## TiAu9 (space group C2/m)
r2SCAN results
interband part of Im ε(ω) at a photon energy of 0.5 eV: 76
interband part of Im ε(ω) at a photon energy of 0.75 eV: 60
interband part of Im ε(ω) at a photon energy of 1 eV: 46
interband part of Im ε(ω) at a photon energy of 1.25 eV: 40
interband part of Im ε(ω) at a photon energy of 1.5 eV: 45
interband part of Im ε(ω) at a photon energy of 2 eV: 29